First-principles data

Ag2CuIn4 (space group C2/m), (001) facet, 10.8-Å-thick slab by r²SCAN+rVV10+SOC => workfunction 4.1 eV
Pt5ZnAs (space group P4/mmm), neutral Pt interstitial, 28-atom cell by HISS => D(E) averaged from about 0.4 eV below to about 0.4 eV above E_F 0.348 states/eV per atom
Zn2Ga2Al3 (space group C2/m), (100) facet, 17.1-Å-thick slab by MACE-MPA-0 (machine-learned potential) => surface energy per unit area 0.7 J m-2
Ag2ZnSiS4 (space group Pc), Sb_Si center, 1 of 4 replaced by DFT-PBEsol => net magnetic moment of the simulation cell (spin only) 0.926 μB, maximum local spin moment 0.135 μB
RhAuCuZn (space group F-43m), neutral Au-on-Cu antisite, 32-atom cell by DFT-PBEsol => D(E) averaged from about 0.4 eV below to about 0.4 eV above E_F 0.318 states/eV per atom
Sc2RhZn (space group P4/mmm) by rMS-RPBEl (remark: doubtful: it includes the strain energy of another functional's geometry) => formation energy from the elements -0.7 eV/atom
SiP, Al_Si center in a sheet, 1 of 32 replaced by DFT-PBEsol (remark: doubtful) => ionization energy 5.8 eV
L10 VIr (space group P4/mmm), Al_Ir center, 1 of 16 replaced by MS-B86bl (remark: doubtful: it includes the strain energy of another functional's geometry) => substitution energy 0.0 eV